Calculated properties

Compound  Space group  System  Theory  Remark  Result
orthorhombic PtPdMg2Sr2Si4  C222, no. 21  +2.25% biaxial strain in the (100) plane, other dimensions held  DFT-r2SCAN  -  minimum optical phonon frequency ω_min at the Γ point (imaginary modes negative) 66.44 cm-1
tetragonal AlB3N4  P-4m2, no. 115  +3% uniaxial strain along [110], other dimensions held  GW (G0W0@HSE06)  -  theoretical minimum direct band gap 5.191 eV
Hf4RhCu  P4/mmm  -  DFT-PBEsol  -  mean atomic volume 18.2 Å³/atom
tetragonal CoLi2Sr2O2S2  I4/mmm, no. 139  -  MACE-MPA-0 (machine-learned potential)  doubtful: it relaxed to a cell whose proportions differ from the given one's by over 8%  mean atomic volume 16.1 Å³/atom